- F_O in a-InGaZnO4 (cooling rate 3 K/ps), O site, original bond lengths 1.82 Å (Ga), 1.91 Å (Zn), 2.07 Å (In): HISS (remark: a learned potential made the glass; not checked against measurements; one site in one model) Fermi level, counted upwards from the conduction band minimum, at which the ion takes two electrons and parts into a neutral O vacancy and a distant ion (charge +1) 0.33 eV